Simulation summary

formula, system, functional, remark, result
substitutional Cu on the Si site at the Si-terminated CoSi2(111)/N-terminated WC-type TaN(0001) coincidence interface, "solute coverage 1 atom per 0.86 nm², 7:12 coincidence cell, 10.9° rotation, TaN strained -2.2% and -2.2%", r²SCAN, "not checked against measurements; an idealized interface, with no sites tried inside the TaN; a lower structure may exist; the clean interface may be only metastable; the conductor would break within itself first; the fracture surfaces are metastable", free-surface segregation energy from a substitutional site in bulk CoSi2 (negative if bound) (solute on the CoSi2 fracture surface) -0.25 eV
Cu-for-Si substitution at the Ru(0001)/Si-terminated CoSi2(111) CSL interface, "Γ = 1/0.86 atoms/nm², 7:13 interface supercell, twisted by 5.2°, Ru lattice strained 2% and 2%", r²SCAN, "not checked against measurements; an idealized interface, with no sites tried inside the Ru; the conductor would break within itself first", free-surface segregation energy from a substitutional site in bulk CoSi2 (negative if bound) (solute on the Ru fracture surface) 0.98 eV